- conversion of one Ru(PF₃)₅(g) with 5 (CH₃)₂NNH₂(g) to Ru(s), releasing 10 HCN(g), 5 PH₃(g) and 15 HF(g): optB88-vdW//rev-vdW-DF2 (remark: this method missed its lab check, putting depositions too far uphill) reaction free energy with each gas at 1 bar (300 °C) -0.02 eV